Simulation summary

At the hybrid DFT (HSE06) level, a C_{O}-Zr_{Hf} pair in monoclinic HfO₂ [No. 14] (charge -1, spin 1/2, on the O site with 4 Hf at a mean 2.20 Å, about C1 symmetry, nucleus: O with 3 Hf at 2.12 to 2.28 Å and 1 Zr at 2.29 Å, 2.69 Å from the atom with the most spin) (remark: this charge is never the stable one) shows an isotropic hyperfine interaction with the oxygen-17 nucleus of -16.7 MHz, an A_dip(¹⁷O) (A∥ = A_iso + 2A_dip) of -5.03 MHz, a ¹⁷O CQ of -0.82 MHz, an asymmetry parameter of the electric-field-gradient (EFG) tensor of 0.72, a N↑ − N↓ in the atom's Voronoi cell of 0.034 electrons and a PAW-sphere s spin population of the atom of 0.002 electrons.
At the r²SCAN+rVV10 level, the reaction Si-O + HCl → Si-Cl + H-O of one molecule with one Si-O bond in a-SiO₂ (normal density, bond-switching model) (at one 1.62 Å bond picked as typical, with the attacked Si bonded to 4 O, and the leaving O to 2 Si at an angle of 127° to the bond) (remark: the glass is a bond-switching model; the highest of 2 saddles) shows a calculated E_LUMO − E_HOMO at Γ for the TS cell of 5.47 eV.